Task: estimate the hybrid DFT (HSE06) result for Bi$_{\mathrm{Mg}}$ in ordered Mg$_{0.75}$Cd$_{0.25}$Te [#215] (ordered alloy, elemental reference states for all atomic chemical potentials) (remark: not checked against measurements).
Answer: formation energy ΔE$_{f}$ with the Fermi level at the center of the bandgap 2.67 eV, stable charge state q at midgap E$_{F}$ 1 e, formation energy E$_{f}$ of the defect with charge +1 for a Fermi level at the top of the valence band 1.29 eV, formation energy E$_{f}$ of the defect with charge 0 for a Fermi level at the top of the valence band 3.17 eV and formation energy E$_{f}$ of the defect with charge -1 for a Fermi level at the top of the valence band 5.47 eV